HSE06@PBE predicts that thortveitite-type cadmium pyroarsenate ((001) in-plane biaxial strain of +0.75%) has a theoretical VBM–CBM gap of 3.2 eV.